| Formula | Space group | System | Method | Result |
|---|---|---|---|---|
| (100)-oriented MoRh4Pt4 surface | I4/mmm | 4.1 Å thick film | DFT (r2SCAN) | N(E) within ~0.2 eV of E_F 1.750 states/eV per atom |
| orthorhombic MnNiGe | Pnma | (010) surface, 7.3 Å film | hybrid DFT (HSE06) | calculated bandgap 0.00 eV |
| Hf2FePdCu2Al2 | Pmm2 | Ni substituting for Pd, 1 in 4 | DFT (PBEsol) | substitution energy 0.38 eV |
| (100)-oriented Sc5In2Al surface | I4/mmm | 11.1 Å thick film | DFT (r2SCAN) | N(E) within ~0.2 eV of E_F 1.271 states/eV per atom |